With DFT-r2SCAN, we obtain for the BaZn5 (11-21) surface (P6/mmm) a surface energy of 0.7 J/m^2.
With DFT-PBEsol, we obtain for Nb5TcNi2B6 (Cm) a rigidity modulus of 190 GPa and a Young's modulus E of 466 GPa.
With G₀W₀@r2SCAN, we obtain for Ga8As7P (F-43m) an onset energy of fast electron-initiated impact ionization (G0W0) of 5.7 eV, a calculated G₀W₀ QP energy gap taken as input to the ionization rates of 1.61 eV, a fast impact ionisation onset E_onset for holes (G₀W₀) of 5.5 eV and a G_0W_0 lifetime τ_e at E − E_CBM = 15 eV of 0.55 fs.
Calculations on TlSrMg3V3O12 (C2/c) (temperature: 300) with DFT-HSE06 yield a BTE-predicted c-direction phonon thermal conductivity κ_ph at 300 K in HSE06 of 1.74 W/(m K).
With DFT-r2SCAN, we obtain for Ca2HgAs2 (Cmc21) (carriers: electrons, per-atom: 0.05) a superconducting critical temperature T_c with 0.05 added electrons per atom in r2SCAN of 3.6 K, a superconducting T_c from an anisotropic r2SCAN calculation with 0.05 extra electrons/atom of 3.9 K, a r2SCAN λ_ep at 0.05 e⁻/atom doping of 0.82 and a logarithmic average phonon frequency ω_log at a doping of 0.05 electrons per atom in r2SCAN of 6.8 meV.
With r2SCAN+rVV10, we obtain for Ba2TiNb2WO12 (P1) a formation enthalpy of -3.1 eV atom⁻¹.
With r2SCAN, harmonic, we obtain for CoNiBe2 (Fm-3m) a r2SCAN frequency of the lowest optical mode at Γ (negative values denote imaginary frequencies) of 299 cm⁻¹, a highest optical phonon frequency at the Gamma point calculated with r2SCAN without LO/TO splitting of 531 cm⁻¹, a lowest r2SCAN vibrational frequency among modes that double the unit cell (negative for an imaginary mode) of 186 cm⁻¹, a r2SCAN imaginary soft-mode frequency (most negative value, 0 if none) of 0 cm⁻¹, a max. phonon freq. (r2SCAN) of 543 cm⁻¹ and a first moment of the normalized r2SCAN phonon density of states of 371 cm⁻¹.
With DFT-r2SCAN, we obtain for HfN (P63/mmc) a formation enthalpy of -1.9 eV atom⁻¹. In experiments on HfN (B1, Fm-3m), the formation enthalpy is -88.2 kcal/mol (298 K).
Calculations on Zn2CoMn9N12 (P-3m1) with DFT-r2SCAN yield a formation enthalpy of -0.4 eV atom⁻¹.
Calculations on MgS2 (Pa-3) with DFT-r2SCAN yield a rigidity modulus of 42 GPa and a Young's modulus E of 104 GPa.
With r2SCAN+rVV10, we obtain for the rhombohedral MoS2 (11-20) surface a surface energy of 2.1 J/m^2.
Calculations on the LaPt4Cu (21-30) surface (P-6m2) with DFT-r2SCAN yield a surface energy of 1.7 J/m^2.
With r2SCAN+rVV10, from the optical spectrum, we obtain for NbO2 (Pbcn) an intraband plasma energy ħω_p of 2.18 eV.
With r2SCAN+rVV10, we obtain for GaAlSe3 (R3m) a calculated E_g (direct) of 1.89 eV.
With DFT-r2SCAN, we obtain for the Al3BS6 (011) surface (P21/c) a surface energy of 0.4 J/m^2.
Calculations on Ra3Sn2O5S2 (I4/mmm) with r2SCAN+rVV10 yield a bulk modulus K of 84 GPa.
With DFT-r2SCAN, we obtain for the Fe3Pt (310) surface (Pm-3n) a surface energy of 2.3 J/m^2.
Calculations on HgGeSe3 (P2221) with r2SCAN+rVV10 yield a formation enthalpy of -0.3 eV atom⁻¹.
With DFT-r2SCAN, we obtain for Rb3Ca2VMo2O12 (C2/c) a rigidity modulus of 24 GPa and a Young's modulus E of 60 GPa.
With DFT-r2SCAN, we obtain for Sc2Sn3Te6 (C2/m) an electronic contribution to the dielectric constant of 24.26.
With r2SCAN+U, we obtain for CoVO4 (I41md) a formation enthalpy of -1.8 eV atom⁻¹.
With r2SCAN+rVV10, we obtain for KBaYWO6 (P42/mmc) a volume per atom of 14 Å³ per atom.
With DFT-r2SCAN, we obtain for Cr2O3 (R-3c) a bulk modulus K of 234 GPa. In experiments on Cr2O3 (R-3c), the bulk modulus is 224 GPa (corundum).
Calculations on TlInF6 (Pmn21) (carriers: electrons) with full matrix elements in PBEsol, on HSE06's bands yield an electron mobility calculated with full electron–phonon matrix elements of 49 cm²/Vs.
With r2SCAN with independent particles and HSE06's gap, we obtain for Ga5As5H5I2BrCl2 (Pmn21) a polarization anisotropy of the absorption onset of 0.99 eV, an electronic contribution to the relative permittivity at the independent-particle level of 5.32, a theoretical maximum solar cell efficiency for a film 500 nm thick of 8.0 % and an α(589 nm) of 0.00 per μm.
With DFT-r2SCAN, we obtain for Na2PdSn (F-43m) a D_calc of 5.62 g/cc, an energy above the convex hull of competing phases of 90 meV per atom, a cohesive energy per atom of 2.63 eV atom⁻¹ and a DOS(E_F) of 0.43 per eV per atom.
Calculations on Be3SiO5 (P-1) with DFT-r2SCAN yield an energy above the convex hull of competing phases of 47 meV per atom.
Calculations on cubic NbN with DFT-r2SCAN yield a ratio of the second-largest to the largest principal plasma energy of 1, a solar absorptance of a flat surface of 10 %, a light transmittance τ_v of a layer of thickness 10 nm under daylight illumination of 33 %, a −ε_1/ε_2 at 633 nm of 3.59, a 633 nm reflectivity of 90 % and a reflectance difference between polarizations at 633 nm of 0 points.
With r2SCAN+rVV10, we obtain for (ClO2)PF6 (C2/c) a volume per atom of 13 Å³ per atom.
Calculations on LaSmTa2O8 (C2) with DFT-HSE06 (remark: 4f levels left out) yield a calculated band gap of 5.7 eV.
Calculations on AlTaSiO6 (P42nm) with DFT-HSE06 yield a volume per atom of 9 Å³ per atom.
With strained cells' stresses (r2SCAN), we obtain for Hf3Co2Cu2Sb4 (P-4m2) (temperature: 300, bands: hse06, carriers: electrons, doping: 19) a P-wave modulus M as provided to AMSET of 207 GPa.